Simulation summary

monoclinic C7H9Cl2GaN [C2/m] was studied in r²SCAN+rVV10 shifted to the HSE06 gap, where its refractive index at 589 nm (along b) equals 1.63, its refractive index at 589 nm (at 6° from a) equals 1.79 and its refractive index at 589 nm (nearly perpendicular to the ab plane) equals 1.86. monoclinic Rb3LaBi2S6 (rubidium lanthanum bismuth sulfide) [C2/m] was studied in r²SCAN+rVV10 shifted to the HSE06 gap, where its refractive index at 589 nm (perpendicular to the ab plane) equals 2.53, its refractive index at 589 nm (along a) equals 2.79 and its refractive index at 589 nm (along b) equals 2.79. Within r²SCAN+U+rVV10 shifted to the HSE06 gap, tetragonal CuCoBr4 (copper cobalt bromide) [I-4] is found to have a refractive index at 589 nm (across c) of 2.46 and a refractive index at 589 nm (along c) of 2.11. Within r²SCAN+rVV10 shifted to the HSE06 gap, chalcopyrite ZnGeSb2 [I-42d] is found to have a refractive index at 589 nm (across c) of 4.19 and a refractive index at 589 nm (along c) of 3.58. tetragonal SrPbSe2 (strontium lead selenide) [P4/mmm] was studied in r²SCAN+rVV10 shifted to the HSE06 gap, where its refractive index at 589 nm (across c) equals 4.08 and its refractive index at 589 nm (along c) equals 3.99. Cs3Ba2PuO6 [C2/m] was studied in r²SCAN shifted to the HSE06 gap, where its refractive index at 589 nm (nearly perpendicular to the ab plane) equals 1.89, its refractive index at 589 nm (at 3° from a) equals 1.92 and its refractive index at 589 nm (along b) equals 1.93. triclinic C22H20N2O3 [P1] was studied in r²SCAN+rVV10 shifted to the HSE06 gap, where its refractive index at 589 nm (at 45° from c) equals 1.73, its refractive index at 589 nm (at 49° from b) equals 1.77 and its refractive index at 589 nm (at 34° from a) equals 1.84. Within r²SCAN+U+rVV10 shifted to the HSE06 gap, monoclinic CoSnBr6 (cobalt tin bromide) [C2/c] is found to have a refractive index at 589 nm (along c) of 2.16, a refractive index at 589 nm (along b) of 2.19 and a refractive index at 589 nm (along a) of 2.20. Within r²SCAN+rVV10 shifted to the HSE06 gap, orthorhombic NH4F·NH3 [Pca21] is found to have a refractive index at 589 nm (along a) of 1.41, a refractive index at 589 nm (along b) of 1.43 and a refractive index at 589 nm (along c) of 1.41. Within r²SCAN shifted to the HSE06 gap, monoclinic AgTeO4 [P21/c] is found to have a refractive index at 589 nm (along b) of 4.42, a refractive index at 589 nm (at 22° from a) of 3.21 and a refractive index at 589 nm (at 38° from c) of 5.17. Within r²SCAN+U shifted to the HSE06 gap, tetragonal Mn3Sr4O8Cl2 [I4/mmm] is found to have a refractive index at 589 nm (across c) of 2.36 and a refractive index at 589 nm (along c) of 2.58. Within r²SCAN+rVV10 shifted to the HSE06 gap, rhombohedral RbNa2LaCl6 (rubidium sodium lanthanum chloride) [R3] is found to have a refractive index at 589 nm (across c) of 1.63 and a refractive index at 589 nm (along c) of 1.62. triclinic FeSeCl7 [P1] was studied in r²SCAN+U+rVV10 shifted to the HSE06 gap, where its refractive index at 589 nm (at 35° from b) equals 2.09, its refractive index at 589 nm (at 28° from c) equals 2.11 and its refractive index at 589 nm (at 31° from a) equals 2.13. RbUWO6 [Imma] was studied in r²SCAN+U shifted to the HSE06 gap, where its refractive index at 589 nm (along a) equals 2.10, its refractive index at 589 nm (along b) equals 2.13 and its refractive index at 589 nm (along c) equals 2.12. Within r²SCAN+rVV10 shifted to the HSE06 gap, K(H2)(SH) [Pmc21] is found to have a refractive index at 589 nm (along a) of 1.58, a refractive index at 589 nm (along b) of 1.66 and a refractive index at 589 nm (along c) of 1.64. Within r²SCAN+rVV10 shifted to the HSE06 gap, monoclinic Ba2SiTe4 [P21/m] is found to have a refractive index at 589 nm (nearly perpendicular to the bc plane) of 2.83, a refractive index at 589 nm (along b) of 2.86 and a refractive index at 589 nm (at 9° from c) of 2.91.